Relaxed structures from a DFT study of these cases:
- a layer of atomic F on the Al/Ni-terminated NiAl(110) surface; 5.7 F atoms/nm²
- subsurface interstitial F under the Al/Ni-terminated NiAl(110) surface
- the transition state for diffusion of F into the Al/Ni-terminated NiAl(110) surface

They can include metastable forms, forms that only their symmetry keeps from distorting, and reference structures, such as a clean host or a free molecule. Many lattices were held, and may come from another functional. Learned potentials proposed many of the starting structures, and made any amorphous part.

A slab (36 Al, 4 F and 36 Ni atoms), relaxed in rev-vdW-DF2 with the first 24 atoms held:
76
Lattice="8.6358 0 0 -2.8786 8.1419 0 0 0 23.7" pbc="T T F"
Ni 0 0 5.5
Al 6.237 0.678 5.5
Ni 3.838 1.357 5.5
Al 1.439 2.035 5.5
Ni -0.96 2.714 5.5
Al 5.277 3.392 5.5
Ni 2.879 4.071 5.5
Al 0.48 4.75 5.5
Ni -1.919 5.428 5.5
Al 4.318 6.106 5.5
Ni 1.919 6.785 5.5
Al -0.48 7.463 5.5
Al 4.318 0 7.535
Ni 1.919 0.678 7.535
Al -0.48 1.357 7.535
Ni 5.757 2.035 7.535
Al 3.358 2.714 7.535
Ni 0.959 3.392 7.535
Al -1.439 4.071 7.535
Ni 4.798 4.75 7.535
Al 2.399 5.428 7.535
Ni 0 6.106 7.535
Al -2.399 6.785 7.535
Ni 3.838 7.463 7.535
Al 1.439 2.036 9.539
Al 5.282 3.393 9.543
Ni 0.005 0.004 9.563
Al 6.235 0.668 9.558
Ni 3.843 1.339 9.586
Ni -0.96 2.714 9.564
Ni 2.875 4.103 9.579
Al 0.481 4.758 9.575
Ni 6.707 5.431 9.559
Al 4.309 6.118 9.582
Ni 1.919 6.769 9.592
Al -0.476 7.455 9.554
Ni 1.86 0.669 11.546
Al 3.36 2.71 11.532
Al 4.318 0.014 11.627
Al 8.139 1.348 11.602
Ni 5.809 2.062 11.557
Ni 0.952 3.339 11.567
Al -1.42 4.089 11.588
Ni 4.844 4.72 11.569
Ni 0.013 6.139 11.603
Al 6.23 6.79 11.587
Ni 3.805 7.489 11.628
Al 2.414 5.379 11.709
F 3.474 2.403 13.417
Ni 0.031 0.028 13.607
Ni 7.602 2.695 13.598
Al 0.439 4.718 13.602
Ni -1.884 5.481 13.587
Al 4.357 6.118 13.589
Ni 1.9 6.823 13.638
Al 6.145 0.701 13.72
Al 1.447 2.085 13.658
Al 5.219 3.435 13.659
Al -0.426 7.573 13.654
Ni 2.674 4.585 14.414
Ni 4.228 0.299 15.457
Ni 0.004 6.131 15.519
Ni 3.785 7.3 15.547
Ni 5.744 2.201 15.629
Ni 0.845 3.318 15.574
Ni 4.847 4.794 15.586
Ni 1.822 0.712 15.652
Al 8.052 1.299 15.75
Al -1.43 4.152 15.78
Al 6.223 6.796 15.751
Al 3.329 2.704 16.157
Al 2.357 5.425 16.577
Al 0.429 7.515 17.43
F 2.888 3.912 17.581
F 1.791 6.372 18.039
F -0.196 8.047 18.885

A slab (36 Al, 4 F and 36 Ni atoms), relaxed in rev-vdW-DF2 with the first 24 atoms held:
76
Lattice="8.6358 0 0 -2.8786 8.1419 0 0 0 23.7" pbc="T T F"
Ni 0 0 5.5
Al 6.237 0.678 5.5
Ni 3.838 1.357 5.5
Al 1.439 2.035 5.5
Ni -0.96 2.714 5.5
Al 5.277 3.392 5.5
Ni 2.879 4.071 5.5
Al 0.48 4.75 5.5
Ni -1.919 5.428 5.5
Al 4.318 6.106 5.5
Ni 1.919 6.785 5.5
Al -0.48 7.463 5.5
Al 4.318 0 7.535
Ni 1.919 0.678 7.535
Al -0.48 1.357 7.535
Ni 5.757 2.035 7.535
Al 3.358 2.714 7.535
Ni 0.959 3.392 7.535
Al -1.439 4.071 7.535
Ni 4.798 4.75 7.535
Al 2.399 5.428 7.535
Ni 0 6.106 7.535
Al -2.399 6.785 7.535
Ni 3.838 7.463 7.535
Al 6.241 0.68 9.544
Al -0.48 7.467 9.54
Ni 8.635 0 9.562
Ni 3.835 1.389 9.578
Al 1.442 2.042 9.576
Ni 7.668 2.717 9.558
Al 5.269 3.403 9.583
Ni 2.879 4.054 9.591
Al 0.484 4.742 9.552
Ni -1.913 5.433 9.561
Al 4.316 6.095 9.555
Ni 1.924 6.768 9.589
Ni -0.06 6.094 11.542
Al 1.441 8.139 11.534
Ni 1.919 0.626 11.576
Al -0.46 1.376 11.587
Ni 5.8 2.005 11.578
Ni 0.971 3.427 11.601
Al 7.187 4.076 11.584
Ni 4.765 4.777 11.626
Al 2.401 5.437 11.624
Al 6.224 6.778 11.6
Ni 3.895 7.487 11.55
Al 3.373 2.667 11.707
F 1.584 7.777 13.405
Al 1.391 2.013 13.606
Ni -0.932 2.768 13.583
Al 5.313 3.415 13.596
Ni 2.862 4.1 13.645
Al 0.532 4.855 13.647
Ni -1.886 5.459 13.604
Ni 5.681 8.124 13.596
Al 6.184 0.719 13.657
Al 4.23 6.128 13.711
Al -0.473 7.511 13.659
Ni 3.655 1.811 14.32
Ni 2.309 5.723 15.45
Ni 0.933 3.426 15.516
Ni 4.741 4.618 15.547
Ni 1.804 0.625 15.562
Ni 5.792 2.082 15.573
Ni -0.098 6.128 15.648
Ni 3.831 7.619 15.624
Al 6.144 6.741 15.746
Al -0.48 1.439 15.777
Al 7.165 4.084 15.76
Al 1.413 8.12 16.132
Al 3.29 2.71 16.49
Al 1.405 4.796 17.425
F 3.84 1.198 17.521
F 2.769 3.646 17.989
F 0.809 5.333 18.89

A slab (36 Al, 4 F and 36 Ni atoms), relaxed in rev-vdW-DF2 with the first 24 atoms held:
76
Lattice="8.6358 0 0 -2.8786 8.1419 0 0 0 23.7" pbc="T T F"
Ni 0 0 5.5
Al 6.237 0.678 5.5
Ni 3.838 1.357 5.5
Al 1.439 2.035 5.5
Ni -0.96 2.714 5.5
Al 5.277 3.392 5.5
Ni 2.879 4.071 5.5
Al 0.48 4.75 5.5
Ni -1.919 5.428 5.5
Al 4.318 6.106 5.5
Ni 1.919 6.785 5.5
Al -0.48 7.463 5.5
Al 4.318 0 7.535
Ni 1.919 0.678 7.535
Al -0.48 1.357 7.535
Ni 5.757 2.035 7.535
Al 3.358 2.714 7.535
Ni 0.959 3.392 7.535
Al -1.439 4.071 7.535
Ni 4.798 4.75 7.535
Al 2.399 5.428 7.535
Ni 0 6.106 7.535
Al -2.399 6.785 7.535
Ni 3.838 7.463 7.535
Ni -0.96 2.714 9.536
Ni -1.92 5.437 9.547
Ni -2.874 8.133 9.548
Al 6.236 0.671 9.561
Ni 3.85 1.357 9.601
Al 1.449 2.032 9.56
Al 5.269 3.398 9.561
Ni 2.869 4.072 9.603
Al 0.483 4.756 9.56
Al 4.31 6.102 9.564
Ni 1.921 6.785 9.6
Al -0.47 7.468 9.564
Ni 1.943 0.674 11.601
Al -0.47 1.341 11.563
Ni 5.761 2.037 11.567
Ni 0.963 3.392 11.569
Al -1.443 4.089 11.563
Ni 4.779 4.758 11.605
Ni 0.011 6.122 11.597
Al -2.397 6.786 11.589
Ni 3.834 7.447 11.6
Al 4.326 0.003 11.665
Al 3.361 2.715 11.656
Al 2.397 5.427 11.669
Ni -0.953 2.716 13.51
Al 6.241 0.696 13.576
Al 1.433 2.044 13.577
Al 5.294 3.383 13.573
Al 0.483 4.737 13.581
Ni -1.92 5.443 13.607
Al 4.321 6.107 13.635
Al -0.477 7.465 13.623
Ni -2.872 8.127 13.609
Ni 3.833 1.362 13.802
Ni 2.892 4.068 13.805
Ni 1.922 6.786 13.803
Ni 1.841 0.702 15.461
Ni 5.795 2.056 15.468
Ni 0.932 3.372 15.468
Ni 4.889 4.705 15.459
Ni -0.041 6.046 15.459
Ni 3.876 7.548 15.457
Al -0.493 1.404 15.737
Al -1.41 4.029 15.737
Al 2.392 5.421 16.046
Al -2.392 6.786 15.992
Al 4.322 0.007 16.052
Al 3.362 2.713 16.08
F 3.77 1.319 17.316
F 2.958 4.12 17.31
F 1.938 6.786 17.29
F 6.158 6.756 17.693

A slab (36 Al, 4 F and 36 Ni atoms), relaxed in rev-vdW-DF2 with the first 24 atoms held:
76
Lattice="8.6358 0 0 -2.8786 8.1419 0 0 0 23.7" pbc="T T F"
Ni 0 0 5.5
Al 6.237 0.678 5.5
Ni 3.838 1.357 5.5
Al 1.439 2.035 5.5
Ni -0.96 2.714 5.5
Al 5.277 3.392 5.5
Ni 2.879 4.071 5.5
Al 0.48 4.75 5.5
Ni -1.919 5.428 5.5
Al 4.318 6.106 5.5
Ni 1.919 6.785 5.5
Al -0.48 7.463 5.5
Al 4.318 0 7.535
Ni 1.919 0.678 7.535
Al -0.48 1.357 7.535
Ni 5.757 2.035 7.535
Al 3.358 2.714 7.535
Ni 0.959 3.392 7.535
Al -1.439 4.071 7.535
Ni 4.798 4.75 7.535
Al 2.399 5.428 7.535
Ni 0 6.106 7.535
Al -2.399 6.785 7.535
Ni 3.838 7.463 7.535
Ni 6.716 5.427 9.548
Ni 0.017 0.008 9.559
Al 6.235 0.666 9.567
Ni 3.838 1.357 9.558
Al 1.439 2.048 9.568
Ni 7.658 2.706 9.559
Al 5.267 3.396 9.566
Ni 2.871 4.097 9.584
Al 0.476 4.743 9.568
Al 4.32 6.113 9.568
Ni 1.925 6.758 9.584
Al -0.471 7.459 9.566
Ni 1.926 0.689 11.587
Al 8.155 1.356 11.589
Ni 5.748 2.024 11.589
Al 3.336 2.769 11.581
Ni 0.945 3.414 11.624
Al 7.185 4.066 11.581
Ni 4.788 4.782 11.609
Ni 0.007 6.073 11.611
Al -2.39 6.789 11.581
Ni 3.849 7.441 11.624
Al 1.458 8.087 11.58
Al 2.397 5.427 11.702
Ni 3.835 1.356 13.354
Al 6.237 0.696 13.639
Al 1.435 2.017 13.64
Ni -0.95 2.726 13.582
Al 5.284 3.394 13.605
Ni 6.714 5.428 13.574
Al -0.491 7.462 13.605
Ni 5.742 8.128 13.583
Al 0.486 4.757 13.68
Al 4.307 6.097 13.679
Ni 2.878 4.061 13.817
Ni 1.914 6.794 13.814
F 3.841 1.362 15.452
Ni 1.012 3.347 15.549
Ni 1.714 0.52 15.602
Ni 5.957 2.19 15.603
Ni 4.822 4.651 15.557
Ni -0.031 6.202 15.557
Ni 3.778 7.511 15.552
Al -0.481 1.358 15.776
Al -1.352 4.133 15.776
Al 6.145 6.718 15.777
Al 2.394 5.429 16.238
Al 3.346 2.84 16.544
Al 1.424 8.011 16.553
F 3.829 1.359 17.697
F 2.831 4.155 17.7
F 1.961 6.693 17.7

A slab (36 Al, 4 F and 36 Ni atoms), relaxed in rev-vdW-DF2 with the first 24 atoms held:
76
Lattice="8.6358 0 0 -2.8786 8.1419 0 0 0 23.7" pbc="T T F"
Ni 0 0 5.5
Al 6.237 0.678 5.5
Ni 3.838 1.357 5.5
Al 1.439 2.035 5.5
Ni -0.96 2.714 5.5
Al 5.277 3.392 5.5
Ni 2.879 4.071 5.5
Al 0.48 4.75 5.5
Ni -1.919 5.428 5.5
Al 4.318 6.106 5.5
Ni 1.919 6.785 5.5
Al -0.48 7.463 5.5
Al 4.318 0 7.535
Ni 1.919 0.678 7.535
Al -0.48 1.357 7.535
Ni 5.757 2.035 7.535
Al 3.358 2.714 7.535
Ni 0.959 3.392 7.535
Al -1.439 4.071 7.535
Ni 4.798 4.75 7.535
Al 2.399 5.428 7.535
Ni 0 6.106 7.535
Al -2.399 6.785 7.535
Ni 3.838 7.463 7.535
Al 6.228 0.669 9.561
Ni 3.832 1.354 9.58
Al 1.437 2.033 9.571
Ni 7.669 2.703 9.554
Al 5.268 3.394 9.557
Ni 2.873 4.074 9.586
Al 0.477 4.741 9.568
Ni -1.922 5.435 9.552
Al 4.309 6.104 9.564
Ni 1.906 6.775 9.571
Al -0.485 7.47 9.567
Ni 5.748 8.139 9.56
Ni 1.909 0.682 11.623
Al 8.155 1.349 11.594
Ni 5.746 2.031 11.566
Al 3.347 2.715 11.628
Ni 0.951 3.379 11.615
Al 7.185 4.067 11.566
Ni 4.779 4.751 11.592
Al 2.393 5.429 11.647
Ni -0.009 6.104 11.579
Al 6.231 6.786 11.596
Ni 3.823 7.45 11.591
Al 1.434 8.134 11.62
Ni 0.044 0.014 13.629
Al 6.236 0.689 13.596
Ni 3.843 1.351 13.615
Ni -0.952 2.735 13.577
Al 5.255 3.38 13.605
Al 0.484 4.762 13.59
Ni 6.702 5.392 13.579
Al 4.33 6.097 13.645
Al -0.451 7.446 13.621
Al 1.474 2.062 13.676
Ni 2.884 4.077 13.713
Ni 1.936 6.806 13.716
Ni 1.872 0.592 15.53
Ni 5.941 2.119 15.499
Ni 0.983 3.539 15.539
Ni -0.002 6.043 15.5
Ni 3.959 7.574 15.496
Ni 4.836 4.649 15.586
Al -0.391 1.42 15.728
Al 6.234 6.726 15.72
Al -1.382 4.103 15.78
Al 2.474 5.555 15.907
F 3.428 1.045 16.847
Al 5.163 0.247 16.968
Al 4.311 2.811 17.204
F 1.851 6.784 17.57
F 5.229 1.494 18.306
F 3.218 3.468 18.298

A slab (36 Al, 4 F and 36 Ni atoms), relaxed in rev-vdW-DF2 with the first 24 atoms held:
76
Lattice="8.6358 0 0 -2.8786 8.1419 0 0 0 23.7" pbc="T T F"
Ni 0 0 5.5
Al 6.237 0.678 5.5
Ni 3.838 1.357 5.5
Al 1.439 2.035 5.5
Ni -0.96 2.714 5.5
Al 5.277 3.392 5.5
Ni 2.879 4.071 5.5
Al 0.48 4.75 5.5
Ni -1.919 5.428 5.5
Al 4.318 6.106 5.5
Ni 1.919 6.785 5.5
Al -0.48 7.463 5.5
Al 4.318 0 7.535
Ni 1.919 0.678 7.535
Al -0.48 1.357 7.535
Ni 5.757 2.035 7.535
Al 3.358 2.714 7.535
Ni 0.959 3.392 7.535
Al -1.439 4.071 7.535
Ni 4.798 4.75 7.535
Al 2.399 5.428 7.535
Ni 0 6.106 7.535
Al -2.399 6.785 7.535
Ni 3.838 7.463 7.535
Ni 8.633 0.003 9.54
Ni 7.672 2.707 9.538
Ni 6.714 5.428 9.536
Al 6.226 0.671 9.561
Ni 3.835 1.353 9.6
Al 1.444 2.041 9.567
Al 5.266 3.389 9.561
Ni 2.876 4.074 9.605
Al 0.485 4.742 9.567
Al 4.307 6.104 9.561
Ni 1.911 6.78 9.604
Al -0.478 7.469 9.564
Ni 1.926 0.693 11.604
Al -0.479 1.357 11.569
Ni 5.739 2.022 11.579
Ni 0.965 3.384 11.621
Al 7.187 4.064 11.552
Ni 4.775 4.748 11.588
Ni -0.009 6.101 11.578
Al 6.229 6.787 11.559
Ni 3.82 7.458 11.592
Al 3.35 2.713 11.667
Al 2.391 5.43 11.671
Al 1.434 8.136 11.67
Ni 0.011 0.008 13.546
Ni -0.951 2.723 13.544
Ni 6.71 5.412 13.533
Al 6.252 0.683 13.608
Al 5.262 3.378 13.586
Al 0.47 4.77 13.596
Al 4.327 6.118 13.618
Al -0.482 7.442 13.589
Al 1.471 2.044 13.673
Ni 3.851 1.33 13.769
Ni 2.873 4.098 13.773
Ni 1.937 6.796 13.82
Ni 1.918 0.542 15.497
Ni 5.881 2.113 15.485
Ni 0.897 3.497 15.499
Ni 4.929 4.743 15.479
Ni -0.002 6.111 15.511
Ni 3.947 7.518 15.502
Al -0.425 1.387 15.713
Al -2.375 6.762 15.743
Al -1.399 4.103 15.771
Al 4.365 0.128 16.097
Al 2.518 5.352 16.107
F 2.005 6.812 17.245
Al 4.48 3.114 17.339
F 3.866 1.363 17.463
F 2.907 4.095 17.488
F 5.214 3.354 18.824

A slab (36 Al, 4 F and 36 Ni atoms), relaxed in rev-vdW-DF2 with the first 24 atoms held:
76
Lattice="8.6358 0 0 -2.8786 8.1419 0 0 0 23.7" pbc="T T F"
Ni 0 0 5.5
Al 6.237 0.678 5.5
Ni 3.838 1.357 5.5
Al 1.439 2.035 5.5
Ni -0.96 2.714 5.5
Al 5.277 3.392 5.5
Ni 2.879 4.071 5.5
Al 0.48 4.75 5.5
Ni -1.919 5.428 5.5
Al 4.318 6.106 5.5
Ni 1.919 6.785 5.5
Al -0.48 7.463 5.5
Al 4.318 0 7.535
Ni 1.919 0.678 7.535
Al -0.48 1.357 7.535
Ni 5.757 2.035 7.535
Al 3.358 2.714 7.535
Ni 0.959 3.392 7.535
Al -1.439 4.071 7.535
Ni 4.798 4.75 7.535
Al 2.399 5.428 7.535
Ni 0 6.106 7.535
Al -2.399 6.785 7.535
Ni 3.838 7.463 7.535
Ni 0.012 0.013 9.564
Al 6.241 0.676 9.567
Ni 3.845 1.352 9.575
Al 1.446 2.049 9.554
Ni -0.957 2.714 9.574
Al 5.283 3.39 9.559
Ni 2.898 4.075 9.565
Al 0.49 4.749 9.57
Ni -1.913 5.422 9.562
Al 4.32 6.114 9.577
Ni 1.915 6.795 9.572
Al -0.473 7.459 9.554
Al 4.319 0.024 11.647
Ni 1.909 0.684 11.55
Al -0.474 1.368 11.61
Ni 5.779 2.04 11.598
Al 3.373 2.687 11.616
Ni 0.994 3.386 11.61
Al -1.426 4.063 11.602
Ni 4.809 4.716 11.601
Al 2.399 5.453 11.592
Ni 0.012 6.12 11.598
Al 6.231 6.785 11.573
Ni 3.831 7.5 11.627
Ni 0.019 0.009 13.587
Al 1.541 2.029 13.638
Ni 7.636 2.671 13.639
Ni 2.834 4.133 13.563
Al 0.448 4.717 13.636
Ni 6.703 5.429 13.555
Al 4.335 6.09 13.585
Al -0.423 7.538 13.576
Al 6.12 0.674 13.673
Al 5.175 3.319 13.656
Ni 1.924 6.715 13.707
Ni -0.147 6.176 15.436
Ni 3.242 2.751 15.55
Ni 4.716 4.726 15.53
Ni 3.856 7.34 15.468
Ni 1.786 0.581 15.558
Ni 5.761 2.141 15.614
Ni 0.859 3.283 15.572
Al 8.098 1.285 15.688
Al 7.161 4.11 15.702
Al 6.155 6.715 15.762
Al 2.307 5.301 15.905
Al 0.874 7.84 16.885
F 5.156 0.742 17.029
Al 2.005 1.977 17.506
F 1.818 6.347 17.468
F 2.932 0.537 18.302
F 1.434 2.727 18.885

A slab (36 Al, 4 F and 36 Ni atoms), relaxed in rev-vdW-DF2 with the first 24 atoms held:
76
Lattice="8.6358 0 0 -2.8786 8.1419 0 0 0 23.7" pbc="T T F"
Ni 0 0 5.5
Al 6.237 0.678 5.5
Ni 3.838 1.357 5.5
Al 1.439 2.035 5.5
Ni -0.96 2.714 5.5
Al 5.277 3.392 5.5
Ni 2.879 4.071 5.5
Al 0.48 4.75 5.5
Ni -1.919 5.428 5.5
Al 4.318 6.106 5.5
Ni 1.919 6.785 5.5
Al -0.48 7.463 5.5
Al 4.318 0 7.535
Ni 1.919 0.678 7.535
Al -0.48 1.357 7.535
Ni 5.757 2.035 7.535
Al 3.358 2.714 7.535
Ni 0.959 3.392 7.535
Al -1.439 4.071 7.535
Ni 4.798 4.75 7.535
Al 2.399 5.428 7.535
Ni 0 6.106 7.535
Al -2.399 6.785 7.535
Ni 3.838 7.463 7.535
Al 6.246 0.673 9.554
Ni 3.841 1.361 9.584
Al 1.441 2.048 9.552
Ni -0.962 2.719 9.565
Al 5.276 3.401 9.55
Ni 2.883 4.089 9.572
Al 0.49 4.749 9.584
Ni -1.912 5.423 9.563
Al 4.317 6.106 9.583
Ni 1.922 6.773 9.566
Al -0.477 7.452 9.552
Ni -2.867 8.135 9.566
Ni 1.867 0.65 11.532
Ni 5.823 2.067 11.541
Al 4.317 0.013 11.57
Al -0.466 1.364 11.588
Al 3.361 2.707 11.595
Ni 0.987 3.376 11.626
Al -1.415 4.074 11.602
Ni 4.798 4.71 11.616
Al 2.39 5.473 11.64
Ni 0.001 6.144 11.627
Al 6.22 6.758 11.593
Ni 3.83 7.515 11.628
F 4.182 0.509 13.454
Ni 0.041 0.018 13.584
Ni 7.656 2.662 13.616
Ni 2.867 4.091 13.56
Ni 6.697 5.37 13.594
Al 4.353 6.101 13.64
Al -0.479 7.446 13.635
Al 6.206 0.664 13.663
Al 1.534 2.016 13.652
Al 5.218 3.306 13.665
Al 0.447 4.673 13.674
Ni 1.986 6.483 13.979
Ni 3.355 2.679 15.509
Ni 4.821 4.692 15.544
Ni -0.098 6.118 15.52
Ni 3.814 7.474 15.54
Ni 1.809 0.585 15.6
Ni 5.763 1.974 15.638
Ni 0.921 3.235 15.614
Al 7.196 4.024 15.747
Al 8.115 1.279 15.789
Al 6.177 6.721 15.78
Al 2.443 5.148 15.991
Al 1.431 7.994 16.362
F 2.005 6.371 17.337
Al 2.512 1.838 17.516
F 3.8 0.598 18.002
F 1.955 2.432 18.971

A slab (36 Al, 4 F and 36 Ni atoms), relaxed in rev-vdW-DF2 with the first 24 atoms held:
76
Lattice="8.6358 0 0 -2.8786 8.1419 0 0 0 23.7" pbc="T T F"
Ni 0 0 5.5
Al 6.237 0.678 5.5
Ni 3.838 1.357 5.5
Al 1.439 2.035 5.5
Ni -0.96 2.714 5.5
Al 5.277 3.392 5.5
Ni 2.879 4.071 5.5
Al 0.48 4.75 5.5
Ni -1.919 5.428 5.5
Al 4.318 6.106 5.5
Ni 1.919 6.785 5.5
Al -0.48 7.463 5.5
Al 4.318 0 7.535
Ni 1.919 0.678 7.535
Al -0.48 1.357 7.535
Ni 5.757 2.035 7.535
Al 3.358 2.714 7.535
Ni 0.959 3.392 7.535
Al -1.439 4.071 7.535
Ni 4.798 4.75 7.535
Al 2.399 5.428 7.535
Ni 0 6.106 7.535
Al -2.399 6.785 7.535
Ni 3.838 7.463 7.535
Ni 2.881 4.066 9.542
Ni 0.002 0.002 9.573
Al 6.24 0.678 9.569
Ni 3.846 1.343 9.576
Al 1.442 2.035 9.558
Ni -0.955 2.718 9.584
Al 5.281 3.385 9.559
Al 0.476 4.759 9.571
Ni 6.707 5.423 9.573
Al 4.312 6.111 9.575
Ni 1.909 6.803 9.564
Al -0.481 7.457 9.558
Ni 1.904 0.653 11.573
Al -0.476 1.364 11.612
Ni 5.79 2.038 11.612
Al 3.371 2.672 11.59
Ni 0.976 3.39 11.579
Al -1.436 4.077 11.616
Ni 4.791 4.708 11.582
Al 2.393 5.45 11.556
Ni -0.008 6.145 11.621
Al 6.228 6.777 11.597
Ni 3.83 7.498 11.63
Al 4.313 0.027 11.657
Ni 2.849 4.11 13.487
Ni 0.021 0.014 13.595
Al 1.54 2.037 13.589
Ni 7.642 2.684 13.631
Al 0.456 4.758 13.613
Ni -1.889 5.464 13.616
Al 4.355 6.08 13.584
Ni 1.952 6.704 13.625
Al 6.096 0.668 13.715
Al 5.177 3.314 13.653
Al -0.38 7.555 13.697
Ni 3.304 2.64 15.489
Ni 0.856 3.324 15.489
Ni 4.826 4.733 15.529
Ni 3.839 7.299 15.494
Ni 1.722 0.748 15.579
Ni 5.763 2.156 15.612
Ni 0 6.106 15.575
Al 8.053 1.301 15.693
Al -1.431 4.122 15.72
Al 2.445 5.186 15.677
Al 6.203 6.773 15.74
Al 3.97 0.693 16.946
F 0.975 7.116 17.223
Al 1.815 2.436 17.485
F 5.551 1.076 17.557
F 2.979 1.34 18.365
F 1.09 3.193 18.788

A slab (36 Al, 4 F and 36 Ni atoms), relaxed in rev-vdW-DF2 with the first 24 atoms held:
76
Lattice="8.6358 0 0 -2.8786 8.1419 0 0 0 23.7" pbc="T T F"
Ni 0 0 5.5
Al 6.237 0.678 5.5
Ni 3.838 1.357 5.5
Al 1.439 2.035 5.5
Ni -0.96 2.714 5.5
Al 5.277 3.392 5.5
Ni 2.879 4.071 5.5
Al 0.48 4.75 5.5
Ni -1.919 5.428 5.5
Al 4.318 6.106 5.5
Ni 1.919 6.785 5.5
Al -0.48 7.463 5.5
Al 4.318 0 7.535
Ni 1.919 0.678 7.535
Al -0.48 1.357 7.535
Ni 5.757 2.035 7.535
Al 3.358 2.714 7.535
Ni 0.959 3.392 7.535
Al -1.439 4.071 7.535
Ni 4.798 4.75 7.535
Al 2.399 5.428 7.535
Ni 0 6.106 7.535
Al -2.399 6.785 7.535
Ni 3.838 7.463 7.535
Al 6.233 0.666 9.544
Al 5.278 3.403 9.543
Ni 0.004 0.005 9.564
Ni 3.834 1.357 9.591
Al 1.434 2.044 9.557
Ni 7.673 2.718 9.556
Ni 2.884 4.092 9.58
Al 0.488 4.747 9.585
Ni -1.915 5.434 9.559
Al 4.316 6.107 9.578
Ni 1.921 6.759 9.578
Al -0.477 7.462 9.557
Ni 5.818 2.06 11.506
Al 4.312 0.001 11.593
Ni 1.844 0.674 11.569
Al 8.139 1.359 11.592
Al 3.352 2.703 11.571
Ni 0.976 3.347 11.645
Al -1.423 4.087 11.587
Ni 4.821 4.707 11.602
Ni 0.011 6.134 11.604
Al 6.217 6.786 11.588
Ni 3.807 7.478 11.598
Al 2.412 5.379 11.684
F 3.653 2.273 13.423
Ni 0 0.034 13.599
Al 6.139 0.711 13.605
Ni 7.584 2.705 13.605
Al 0.405 4.762 13.638
Ni 6.696 5.46 13.573
Al 4.325 6.133 13.625
Ni 1.913 6.791 13.611
Al -0.437 7.554 13.628
Al 1.408 2.084 13.711
Al 5.237 3.419 13.698
Ni 2.732 4.373 14.115
Ni 4.262 0.193 15.473
Ni -0.081 6.18 15.508
Ni 3.913 7.618 15.498
Ni 1.869 0.658 15.591
Ni 5.86 2.05 15.636
Ni 0.938 3.493 15.614
Ni 4.756 4.777 15.587
Al 6.188 6.793 15.741
Al -0.428 1.43 15.785
Al -1.452 4.141 15.777
Al 2.287 5.771 16.04
Al 3.427 2.548 16.223
Al 5.554 0.074 17.457
F 3.133 3.118 17.797
F 2.308 6.421 17.794
F 5.762 0.747 18.963

A slab (36 Al, 4 F and 36 Ni atoms), relaxed in rev-vdW-DF2 with the first 24 atoms held:
76
Lattice="8.6358 0 0 -2.8786 8.1419 0 0 0 23.7" pbc="T T F"
Ni 0 0 5.5
Al 6.237 0.678 5.5
Ni 3.838 1.357 5.5
Al 1.439 2.035 5.5
Ni -0.96 2.714 5.5
Al 5.277 3.392 5.5
Ni 2.879 4.071 5.5
Al 0.48 4.75 5.5
Ni -1.919 5.428 5.5
Al 4.318 6.106 5.5
Ni 1.919 6.785 5.5
Al -0.48 7.463 5.5
Al 4.318 0 7.535
Ni 1.919 0.678 7.535
Al -0.48 1.357 7.535
Ni 5.757 2.035 7.535
Al 3.358 2.714 7.535
Ni 0.959 3.392 7.535
Al -1.439 4.071 7.535
Ni 4.798 4.75 7.535
Al 2.399 5.428 7.535
Ni 0 6.106 7.535
Al -2.399 6.785 7.535
Ni 3.838 7.463 7.535
Ni 1.915 6.798 9.54
Al 6.234 0.685 9.569
Ni 3.83 1.362 9.578
Al 1.437 2.037 9.562
Ni 7.67 2.714 9.584
Al 5.279 3.39 9.57
Ni 2.891 4.056 9.559
Al 0.485 4.747 9.564
Ni -1.912 5.425 9.573
Al 4.321 6.099 9.567
Al -0.482 7.466 9.555
Ni 5.755 8.14 9.578
Al 2.396 5.43 11.55
Al 4.322 0.04 11.612
Ni 1.896 0.672 11.592
Al 8.154 1.353 11.61
Ni 5.78 2.064 11.634
Al 3.362 2.689 11.646
Ni 0.972 3.378 11.602
Al -1.426 4.078 11.607
Ni 4.783 4.713 11.626
Ni 0.013 6.133 11.578
Al 6.235 6.77 11.599
Ni 3.843 7.461 11.585
Ni 1.937 6.731 13.541
Al 6.198 0.634 13.607
Al 1.469 2.016 13.642
Ni 2.777 4.191 13.59
Al 0.418 4.76 13.593
Ni 6.694 5.439 13.624
Al 4.322 6.103 13.615
Al -0.385 7.521 13.608
Ni -2.833 8.129 13.617
Ni 7.636 2.661 13.66
Al 5.29 3.42 13.662
F 4.218 2.383 14.831
Ni 0.987 3.455 15.49
Ni -0.086 6.115 15.504
Ni 3.93 7.494 15.524
Ni 1.425 8.097 15.523
Ni 1.888 0.486 15.602
Ni 4.776 4.93 15.608
Ni 6.119 1.734 15.749
Al -1.424 4.048 15.732
Al -0.29 1.345 15.816
Al 6.216 6.745 15.804
Al 2.293 5.583 15.882
Al 3.024 2.411 16.271
F 4.052 3.347 17.282
Al 2.658 7.886 17.513
F 2.317 6.091 17.726
F 5.689 0.357 19.054
